{"compound": "monoclinic ZrO2", "space_group": "P21/c", "system": "W on Zr's site", "method": "r2SCAN", "remark": "the spin is unsure; this charge state isn't settled", "W local moment for q = +1 (PAW sphere) [μ_B]": 0.83, "W local moment for q = -3 (PAW sphere) [μ_B]": 0.74}